Computed values

We ran r²SCAN on Ba2NdSbO6 (space group R-3) and found that its upper limit of the phonon spectrum is 741 cm^-1, its first moment of the normalized phonon density of states is 284 cm^-1, its Debye temperature from the mean lattice vibrational frequency is 544 K, its width of the widest forbidden frequency range between phonon bands is 100 cm^-1, its phonon zero-point energy E_ZP is 52.8 meV atom⁻¹ and its c_V(298 K) is 0.324 kJ/(kg K).
When monoclinic In₂Te₂Se (space group Cc) is calculated with r2SCAN+rVV10, the upper limit of the phonon spectrum is 235 cm^-1, the ω_LO,max at Γ is 235 cm^-1, the first moment of the normalized phonon density of states is 113 cm^-1, the Debye temperature from the mean lattice vibrational frequency is 217 K, the width of the widest forbidden frequency range between phonon bands is 44 cm^-1 and the phonon zero-point energy E_ZP is 21.0 meV atom⁻¹.
We ran r²SCAN on orthorhombic Al₄BaO₇ (space group Pnma) and found that its upper limit of the phonon spectrum is 985 cm^-1, its ω_LO,max at Γ is 985 cm^-1, its first moment of the normalized phonon density of states is 451 cm^-1, its Debye temperature from the mean lattice vibrational frequency is 865 K, its width of the widest forbidden frequency range between phonon bands is 17 cm^-1 and its phonon zero-point energy E_ZP is 83.9 meV atom⁻¹.
When orthorhombic Tb₃SbO₇ (space group Cmcm) is calculated with r²SCAN, the upper limit of the phonon spectrum is 787 cm^-1, the first moment of the normalized phonon density of states is 334 cm^-1, the Debye temperature from the mean lattice vibrational frequency is 641 K, the width of the widest forbidden frequency range between phonon bands is 0 cm^-1, the phonon zero-point energy E_ZP is 62.1 meV atom⁻¹ and the c_V(298 K) is 0.303 kJ/(kg K).
We ran r2SCAN+U on KCr(C2O4)2·2H2O (space group C2/m) and found that its upper limit of the phonon spectrum is 3293 cm^-1, its ω_LO,max at Γ is 3293 cm^-1, its first moment of the normalized phonon density of states is 795 cm^-1, its Debye temperature from the mean lattice vibrational frequency is 1525 K, its width of the widest forbidden frequency range between phonon bands is 1377 cm^-1 and its phonon zero-point energy E_ZP is 147.8 meV atom⁻¹.
We ran r2SCAN+U on tetragonal MnCa₂O₄ (space group I4₁/acd) and found that its upper limit of the phonon spectrum is 842 cm^-1, its first moment of the normalized phonon density of states is 348 cm^-1, its Debye temperature from the mean lattice vibrational frequency is 667 K, its width of the widest forbidden frequency range between phonon bands is 0 cm^-1, its phonon zero-point energy E_ZP is 64.6 meV atom⁻¹ and its c_V(298 K) is 0.683 kJ/(kg K).
We ran r2SCAN+U on triclinic CrSO₄F (space group P-1) and found that its upper limit of the phonon spectrum is 1253 cm^-1, its ω_LO,max at Γ is 1240 cm^-1, its first moment of the normalized phonon density of states is 500 cm^-1, its Debye temperature from the mean lattice vibrational frequency is 959 K, its width of the widest forbidden frequency range between phonon bands is 351 cm^-1 and its phonon zero-point energy E_ZP is 92.9 meV atom⁻¹.
We ran r2SCAN+rVV10 on hexagonal Rb₃As (space group P6₃/mmc) (remark: may be too low, without LO-TO splitting) and found that its upper limit of the phonon spectrum is 118 cm^-1.
We ran r²SCAN on trigonal HfInSbO₆ (space group P-31c) and found that its upper limit of the phonon spectrum is 697 cm^-1, its ω_LO,max at Γ is 697 cm^-1, its first moment of the normalized phonon density of states is 368 cm^-1, its Debye temperature from the mean lattice vibrational frequency is 705 K, its width of the widest forbidden frequency range between phonon bands is 32 cm^-1 and its phonon zero-point energy E_ZP is 68.4 meV atom⁻¹.
We ran r²SCAN on AgPtAsO6 (space group P-31c) (remark: may be too low, without LO-TO splitting) and found that its upper limit of the phonon spectrum is 683 cm^-1.
When cubic HgNaF₃ (space group P2₁3) is calculated with r²SCAN, the upper limit of the phonon spectrum is 415 cm^-1, the ω_LO,max at Γ is 413 cm^-1, the first moment of the normalized phonon density of states is 195 cm^-1, the Debye temperature from the mean lattice vibrational frequency is 375 K, the width of the widest forbidden frequency range between phonon bands is 32 cm^-1 and the phonon zero-point energy E_ZP is 36.3 meV atom⁻¹.
When triclinic ZnBaSi₃O₈ (space group P-1) is calculated with r²SCAN, the upper limit of the phonon spectrum is 1178 cm^-1, the ω_LO,max at Γ is 1178 cm^-1, the first moment of the normalized phonon density of states is 469 cm^-1, the Debye temperature from the mean lattice vibrational frequency is 899 K, the width of the widest forbidden frequency range between phonon bands is 132 cm^-1 and the phonon zero-point energy E_ZP is 87.2 meV atom⁻¹.
When tetragonal C₁₂H₁₆AgBF₄N₄O₂ (space group P-4) is calculated with r2SCAN+rVV10, the upper limit of the phonon spectrum is 3101 cm^-1, the first moment of the normalized phonon density of states is 1056 cm^-1, the Debye temperature from the mean lattice vibrational frequency is 2026 K, the width of the widest forbidden frequency range between phonon bands is 818 cm^-1, the phonon zero-point energy E_ZP is 196.4 meV atom⁻¹ and the c_V(298 K) is 0.968 kJ/(kg K).
We ran r²SCAN on trigonal Al₃Pt₂ (space group P-3m1) and found that its upper limit of the phonon spectrum is 402 cm^-1, its first moment of the normalized phonon density of states is 212 cm^-1, its Debye temperature from the mean lattice vibrational frequency is 407 K, its width of the widest forbidden frequency range between phonon bands is 12 cm^-1, its phonon zero-point energy E_ZP is 39.4 meV atom⁻¹ and its c_V(298 K) is 0.239 kJ/(kg K).
We ran r²SCAN on Bi2ZnO6 (space group P-31m) (remark: may be too low, without LO-TO splitting) and found that its upper limit of the phonon spectrum is 596 cm^-1.
When orthorhombic BaBAsS₄ (space group Pnma) is calculated with r2SCAN+rVV10, the upper limit of the phonon spectrum is 955 cm^-1, the ω_LO,max at Γ is 955 cm^-1, the first moment of the normalized phonon density of states is 265 cm^-1, the Debye temperature from the mean lattice vibrational frequency is 508 K, the width of the widest forbidden frequency range between phonon bands is 332 cm^-1 and the phonon zero-point energy E_ZP is 49.2 meV atom⁻¹.